DFT results

* Y3As2P (Fddd): r²SCAN electrons per atom (filled shells, Y 4d) 1.9, electrons per atom (filled shells, As 4s) 1.5, band centre from the Fermi level (filled shells, As 4s) -10.31 eV, electrons per atom (filled shells, As 4p) 4.0, band centre from the Fermi level (filled shells, As 4p) -2.20 eV, electrons per atom (filled shells, P 3p) 4.0